r2SCANh predicts that Zn2SnGeN4 [Pmn21] has a static k value of 10.4.